First-principles data

hexagonal BN (P-6m2), two-dimensional (2D) nanosheet, 5-layer-thick film | HSE06 | conduction band minimum below the vacuum level 0.91 eV [experiment: BN (cubic, F-43m): electron affinity -0.3 eV]
monoclinic BiSbSeTe2 (C2/m), two-dimensional (2D) nanosheet, 2-layer-thick film | HSE06@PBE | conduction band minimum below the vacuum level 4.30 eV
GaGeTe, sheet | PBEsol | conduction band minimum below the vacuum level 4.04 eV
orthorhombic AlSc4N5(010) surface (Immm), 4.4 Å thick film | r2SCAN | conduction band minimum below the vacuum level 2.44 eV